DFT results

Task: estimate the optB88-vdW result for Zn3PAs (space group Cmme) (under an applied pressure of 4 GPa).
Answer: density of states within about 0.2 eV of the Fermi level 0.178 states/eV per atom

Q: What does DFT-PBEsol give for GaSc5N6 (space group P-6m2)?
A: The electron effective mass is 0.50 m_e.

Task: estimate the rigid-ion Morse (force field) result for MgScAlO4 (space group R3m) (at 4 GPa).
Answer: volume 10.5 Å³/atom

Q: What does DFT-PBEsol give for VGe2Sb (space group R3m) ((0001) in-plane biaxial strain of +0.8%)?
A: The volume is 19.3 Å³/atom.

Task: estimate the DFT-PBE result for La2Y2Sc2O9 (space group P3m1) (constrained to the La2Y2Lu2O9 lattice).
Answer: electron effective mass 1.57 m_e

Task: estimate the DFT-PBEsol result for TaZrN2 (space group P-6).
Answer: density of states within about 0.4 eV of the Fermi level 0.359 states/eV per atom

Q: What does DFT-PBEsol give for fluorite-type PtAl2 (space group Fm-3m)?
A: The density is 8.082 g/cm³, the mean distance to the nearest neighbour is 2.552 Å, the lattice constant a is 5.893 Å and the mean distance from the Al site to its 4 nearest neighbours is 2.552 Å.
In the lab, it shows a density of 7.963 g/cm³ (X-ray) and a = 5.92 Å (cF12).

Task: estimate the PET-OMat-S (machine-learned potential) result for AuCu2Bi3 (space group P-3m1).
Answer: volume 23.4 Å³/atom